Relaxed structures from a DFT study of Si on Se's site in MgZn7Se8 (F-43m)

They can include metastable forms and reference structures, such as a clean host or a free molecule. Learned potentials proposed many of the starting structures, and made any amorphous part.

A periodic cell (Mg4Se31SiZn28, charge -1, net moment 1 μB), relaxed in DD-RSH-CAM:
64
Lattice="0 11.4043 0 -11.4043 0 0 0 0 11.4043" pbc="T T T"
Mg -11.396 0.013 0.003
Zn -2.852 2.837 0.014
Zn -8.54 2.87 0.021
Zn -8.572 8.554 0.019
Se -4.285 1.428 1.424
Se -7.126 4.282 1.446
Se -1.424 4.275 1.432
Se -9.978 7.111 1.424
Se -4.251 7.153 1.444
Se -1.451 9.948 1.409
Se -7.133 9.976 1.44
Se -9.945 1.461 1.456
Zn -11.403 8.555 2.82
Zn -2.845 11.4 2.819
Zn -8.542 0.01 2.863
Zn -11.395 2.866 2.859
Zn -5.69 2.871 2.856
Zn -8.524 5.721 2.87
Zn -2.841 5.72 2.863
Zn -5.687 8.556 2.871
Se -1.412 1.416 4.25
Se -1.422 7.177 4.219
Se -4.231 9.984 4.219
Se -7.14 1.466 4.254
Se -9.94 4.267 4.253
Se -4.262 4.282 4.293
Se -7.086 7.119 4.322
Se -9.975 9.98 4.256
Zn -11.391 0.001 5.698
Zn -8.558 2.848 5.711
Zn -2.832 2.825 5.696
Mg -0.011 5.721 5.688
Zn -2.877 8.531 5.746
Zn -8.555 8.561 5.705
Mg -5.689 11.394 5.69
Zn -5.679 5.66 5.825
Se -9.974 1.429 7.126
Se -1.38 4.183 7.117
Se -7.218 10.026 7.13
Se -1.391 10.013 7.123
Se -4.25 1.442 7.153
Se -7.162 4.238 7.174
Se -9.962 7.155 7.154
Si -4.225 7.207 7.151
Zn -2.941 5.611 8.378
Zn -5.763 8.494 8.411
Zn -8.583 0.012 8.578
Zn -11.391 2.824 8.572
Zn -5.696 2.829 8.581
Zn -8.565 5.715 8.579
Zn -0.038 8.542 8.56
Zn -2.859 11.371 8.561
Se -1.478 7.077 9.922
Se -7.137 1.42 10.002
Se -1.455 1.437 9.962
Se -4.241 4.216 9.972
Se -9.984 4.271 9.995
Se -7.189 7.175 9.974
Se -9.974 9.949 9.965
Se -4.316 9.956 9.952
Mg -5.688 5.723 11.359
Zn -0.035 5.713 11.383
Zn -2.864 8.539 11.354
Zn -5.697 11.377 11.401

A periodic cell (Mg4Se31SiZn28, charge +1, net moment 3 μB), relaxed in DD-RSH-CAM:
64
Lattice="0 11.4043 0 -11.4043 0 0 0 0 11.4043" pbc="T T T"
Zn -5.716 0.007 0.013
Zn -8.558 2.845 0.005
Zn -2.847 2.837 0.013
Zn -11.396 5.688 0.013
Mg -5.699 5.704 0.005
Zn -8.567 8.556 0.013
Zn -2.851 8.552 0.021
Se -9.955 1.448 1.45
Se -4.277 1.421 1.426
Se -7.152 4.252 1.445
Se -1.426 4.272 1.425
Se -9.982 7.126 1.426
Se -4.251 7.152 1.45
Se -7.131 9.977 1.425
Se -1.449 9.954 1.45
Zn -2.846 0.005 2.842
Zn -5.717 2.838 2.837
Zn -0.002 2.84 2.85
Zn -8.565 5.687 2.837
Zn -2.858 5.694 2.831
Zn -5.709 8.545 2.831
Zn -11.399 8.557 2.842
Zn -8.563 11.401 2.85
Se -7.157 1.45 4.246
Se -9.953 4.246 4.246
Se -1.448 7.134 4.237
Se -4.269 9.956 4.237
Se -1.428 1.42 4.276
Se -4.265 4.263 4.266
Se -7.14 7.138 4.266
Se -9.983 9.975 4.276
Zn -5.81 5.593 5.596
Zn -2.736 8.668 5.589
Zn -11.399 0.004 5.696
Mg -5.699 0.018 5.696
Zn -8.568 2.835 5.693
Zn -2.852 2.83 5.701
Mg -11.385 5.705 5.696
Zn -8.574 8.551 5.701
Se -9.982 1.421 7.126
Se -1.439 4.241 7.132
Se -7.14 4.263 7.138
Si -4.283 7.12 7.134
Se -7.162 9.964 7.132
Se -1.418 9.986 7.146
Se -4.251 1.451 7.153
Se -9.952 7.152 7.153
Zn -8.564 0.009 8.561
Zn -2.855 0.015 8.555
Zn -11.394 2.839 8.561
Zn -5.707 2.831 8.552
Zn -8.572 5.696 8.552
Zn -11.388 8.548 8.555
Zn -2.741 5.594 8.659
Zn -5.809 8.662 8.659
Se -7.13 1.423 9.979
Se -1.453 1.453 9.951
Se -4.263 4.236 9.958
Se -9.981 4.274 9.979
Se -7.168 7.14 9.958
Se -1.417 7.141 9.989
Se -9.951 9.95 9.951
Se -4.262 9.986 9.989
Mg -11.401 0.002 11.402

A periodic cell (Mg4Se31SiZn28, charge +1, net moment 3 μB), relaxed in HSE06:
64
Lattice="0 11.4043 0 -11.4043 0 0 0 0 11.4043" pbc="T T T"
Zn -5.716 0.005 0.01
Zn -8.557 2.846 0.004
Zn -2.847 2.839 0.01
Zn -11.398 5.687 0.01
Mg -5.7 5.703 0.004
Zn -8.565 8.556 0.01
Zn -2.853 8.55 0.019
Se -4.278 1.424 1.426
Se -7.155 4.248 1.449
Se -1.428 4.273 1.425
Se -9.979 7.125 1.426
Se -7.13 9.975 1.425
Se -9.95 1.453 1.454
Se -4.249 7.154 1.452
Se -1.454 9.949 1.454
Zn -2.846 0.004 2.843
Zn -5.718 2.84 2.841
Zn -8.564 5.685 2.841
Zn -2.858 5.697 2.834
Zn -5.706 8.545 2.834
Zn -11.4 8.557 2.843
Zn -0.002 2.842 2.85
Zn -8.561 11.401 2.85
Se -7.161 1.452 4.244
Se -9.951 4.242 4.244
Se -1.452 7.139 4.238
Se -4.264 9.951 4.238
Se -1.428 1.422 4.275
Se -4.264 4.267 4.269
Se -7.136 7.139 4.269
Se -9.981 9.975 4.276
Zn -5.796 5.607 5.611
Zn -2.75 8.653 5.602
Zn -11.4 0.003 5.696
Mg -5.699 0.015 5.699
Zn -8.565 2.839 5.692
Zn -2.854 2.831 5.703
Mg -11.389 5.704 5.699
Zn -8.573 8.549 5.703
Se -9.979 1.424 7.125
Se -1.446 4.241 7.137
Se -7.135 4.268 7.139
Si -4.284 7.119 7.135
Se -7.162 9.957 7.137
Se -1.422 9.981 7.143
Se -4.248 1.454 7.157
Se -9.949 7.155 7.156
Zn -8.563 0.006 8.561
Zn -2.856 0.014 8.553
Zn -11.398 2.84 8.561
Zn -5.706 2.832 8.552
Zn -2.757 5.607 8.645
Zn -8.571 5.697 8.552
Zn -11.389 8.547 8.553
Zn -5.796 8.646 8.645
Se -1.456 1.455 9.947
Se -9.948 9.947 9.947
Se -7.13 1.424 9.977
Se -4.26 4.237 9.952
Se -9.979 4.273 9.977
Se -7.166 7.143 9.952
Se -1.421 7.14 9.983
Se -4.263 9.982 9.983
Mg -11.403 0.001 11.402

A periodic cell (Mg4Se31SiZn28, charge +3, atomic moments summing to 0.5 μB), relaxed in r2SCAN:
64
Lattice="0 11.4043 0 -11.4043 0 0 0 0 11.4043" pbc="T T T"
Zn -5.865 0.132 0.118
Zn -11.335 5.524 0.096
Zn -2.918 8.684 0.188
Se -9.998 7.129 1.341
Se -9.959 1.468 1.448
Se -4.3 1.486 1.421
Se -7.17 4.247 1.43
Se -1.489 4.235 1.397
Se -4.287 7.15 1.446
Se -7.202 9.977 1.426
Se -1.401 10 1.488
Zn -8.58 0.014 2.834
Zn -2.878 0.038 2.769
Zn -5.745 2.851 2.836
Zn -0.015 2.857 2.813
Zn -8.603 5.677 2.777
Zn -2.9 5.684 2.779
Zn -11.366 8.536 2.791
Zn -5.755 8.532 2.777
Se -1.415 7.089 4.137
Se -4.332 10.006 4.127
Se -1.465 1.43 4.237
Se -7.176 1.45 4.228
Se -9.96 4.235 4.202
Se -7.191 7.147 4.217
Se -4.258 4.259 4.258
Se -9.946 9.919 4.277
Zn -2.604 8.822 5.156
Zn -6.066 5.373 5.336
Zn -11.088 0.306 5.359
Mg -5.733 0.012 5.693
Zn -8.574 2.847 5.657
Zn -2.88 2.804 5.702
Mg -11.358 5.713 5.661
Zn -8.51 8.548 5.772
Se -1.36 4.152 7.047
Se -9.914 1.387 7.13
Se -4.274 1.449 7.14
Se -7.166 4.256 7.132
Se -9.957 7.164 7.151
Se -7.014 9.852 7.192
Se -1.906 9.517 7.373
Si -3.242 7.767 8.259
Zn -2.792 5.369 8.447
Zn -11.375 2.788 8.535
Zn -5.73 2.812 8.536
Zn -8.555 5.735 8.534
Zn -8.457 11.322 8.523
Zn -11.308 8.464 8.641
Zn -3.016 0.07 8.658
Zn -5.622 8.63 8.796
Se -1.458 1.435 9.898
Se -4.277 4.229 9.904
Se -9.989 4.278 9.918
Se -7.151 7.158 9.932
Se -9.948 9.969 9.907
Se -7.187 1.455 9.954
Se -1.594 7.219 10.013
Se -4.334 10.143 10.208
Zn -2.873 2.811 11.337
Mg -11.389 0.026 11.381
Zn -8.59 2.869 11.398
Mg -5.722 5.694 11.384
Zn -8.563 8.572 11.351
